[r²SCAN+rVV10] pristine Cu(100), HfCl4 adsorbed on a full inhibitor layer of (dimethylamino)trimethylsilane (bound by SiMe3(NMe2) → SiC5H14N* + ½ H2; 2.0 per nm²), simulation cell cross-section 1.01 nm² (remark: it binds more strongly between the inhibitors): shortest distance from the molecule's Cl to the surface's Cu = 2.38 angstrom, nearest-neighbour distance from the molecule's Hf to inhibitor C = 2.24 angstrom, z(Hf, precursor) − z(top heavy atom, undisturbed layer) = -0.3 angstrom, net charge of the adsorbed molecule by Bader charge analysis = -0.22 e